1. gas-phase oxidative addition Pt(CH3)2(cod) + HBr → PtH(CH3)2(cod)Br, cod: 1,5-cyclooctadiene: ωB97X-D3(BJ) (remark: the path may end in a higher isomer of the product) Hirshfeld charge of the platinum atom in the product 0.46 e